Calculated properties

compound & space group & functional & remark & result \\
\hline
Mg$_3$Ni$_2$Ga$_2$ & Pbcm & r²SCAN & - & average Bader charge of Mg 1.55 e; average Bader charge of Ni -1.36 e; average Bader charge of Ga -0.97 e \\
Sc2Hf3Co2 & C2/m & r²SCAN & metallic, and in good metals electrons carry most of the heat & B/G 2.00; longitudinal sound velocity 4.24 km/s; transverse wave speed c$_T$ 2.32 km/s; Debye-averaged speed of sound 2.59 km/s; Debye temperature (Θ$_D$) 287 K; lower limit of lattice thermal conductivity 0.69 W m⁻¹ K⁻¹ \\
NiV$_3$O$_8$ & P1 & r2SCAN+U shifted to the HSE06 gap & - & refractive index at 589 nm in a direction 25° from the a axis 2.47; 589 nm refractive index for polarization 23° off the c-axis 2.62; real part of the refractive index at 589 nm with the electric field 22° off the b axis 2.97 \\
CsSb$_4$Cl$_{13}$ & I$\bar{4}$ & r2SCAN+rVV10 & - & average Bader volume of Cs 38.5 Å³; average Bader volume of Sb 22.3 Å³; average Bader volume of Cl 30.4 Å³ \\
Ba2Au5Ge2 & P4/mmm & r²SCAN & - & N_5d(E$_F$) of Ba in states/(eV·Ba atom) 0.49; N_5d(E$_F$) of Au in states/(eV·Au atom) 0.045; N_4s(E$_F$) of Ge in states/(eV·Ge atom) 0.073; N_4p(E$_F$) of Ge in states/(eV·Ge atom) 0.29 \\
C$_{18}$H$_{15}$N$_3$O$_4$ & P$\bar{1}$ & r2SCAN+rVV10 & - & volume 9.2 Å³ per atom \\
ordered YIn$_{0.5}$Ga$_{4.5}$ & P4/mmm & r²SCAN & - & electric field gradient (EFG) V$_{zz}$ at yttrium nuclei 0.46 ×10²¹ V/m²; Y-site field-gradient asymmetry parameter 0.00; electric field gradient (EFG) V$_{zz}$ at indium nuclei 4.17 ×10²¹ V/m²; In-site field-gradient asymmetry parameter 0.00; absolute value of the nuclear quadrupole coupling constant of indium 77.8 MHz; highest zero-field quadrupole resonance frequency of the In nuclei 13.0 MHz \\
RbKFe4S6 & Amm2 & r²SCAN & - & calculated band-gap energy 1.38 eV \\